1. K5AuO2Te [P4/mmm], Mg substituting for Au, 1 in 4: DFT (PBEsol) total magnetic moment per cell 1 Bohr magnetons, max. atomic spin moment m_s 0.025 Bohr magnetons
2. ilmenite-type nickel titanate, point defect Mn(Ti), 25% Mn: DFT (PBEsol) (remark: not the ground state) total magnetic moment per cell 11 Bohr magnetons, max. atomic spin moment m_s 2.604 Bohr magnetons
3. HfTiSe4 [Imma], neutral Se interstitial, 24-atom cell: r2SCAN+rVV10 (remark: doubtful: the moment doesn't fit the electron count, so bands are partly filled on this k-mesh) total magnetic moment per cell 2.222 Bohr magnetons, max. atomic spin moment m_s 0.612 Bohr magnetons
4. orthorhombic CrSbSe3 (chromium antimony triselenide) [Pnma], point defect Zn(Cr), 1 in 8: DFT-LDA total magnetic moment per cell 20 Bohr magnetons, max. atomic spin moment m_s 3.309 Bohr magnetons
5. LiNbO3-type ZnSnO3 [R3c], Au substituting for Sn, 1 in 8: r2SCAN meta-GGA total magnetic moment per cell 1 Bohr magnetons, max. atomic spin moment m_s 0.450 Bohr magnetons
6. orthorhombic KSnBr3 (potassium tin tribromide) [Cmcm], point defect Sn(Br)[0] (next to 2 Sn), 30-atom cell: Hartree-Fock total magnetic moment per cell 1 Bohr magnetons, max. atomic spin moment m_s 0.176 Bohr magnetons
7. rhombohedral AlGa7AsSb7 [R3m], point defect Al(Sb)[0] (site 7 of 7), 48-atom cell: DFT (PBEsol) (remark: doubtful: the moment doesn't fit the electron count, so bands are partly filled on this k-mesh) total magnetic moment per cell 0.654 Bohr magnetons, max. atomic spin moment m_s 0.055 Bohr magnetons
8. tetragonal RbReO4 (rubidium perrhenate) [I41/a], point defect W(Re), 1 in 8: HLE16 total magnetic moment per cell 1.019 Bohr magnetons, max. atomic spin moment m_s 0.310 Bohr magnetons